Computed values

| crystal | space group | system | theory | average DOS within approximately ±0.2 eV of the Fermi level [states/eV per atom] | mean Fermi velocity ⟨v_F⟩ [10⁵ m/s] |
|---|---|---|---|---|---|
| hexagonal tungsten mononitride | P-6m2 | under 16 GPa pressure | PBEsol | 0.464 | 7.681 |